Simulation summary

| Crystal | Space group | Case | Functional | c-axis κ_lat at 300 K from first-principles Boltzmann transport (r²SCAN) [W/(m K)] |
|---|---|---|---|---|
| W7MoTe16 | P-6m2 | temperature: 300 | r2SCAN+rVV10 | 2.48 |
| YAl(BO3)2 | R-3 | temperature: 300, grain: 20 | DFT (r2SCAN) | 9.88 |
| Ag2CdSiTe4 | I-42m | temperature: 300 | r2SCAN+rVV10 | 0.61 |
| CeNiPb | F-43m | temperature: 300 | DFT (r2SCAN) | 7.31 |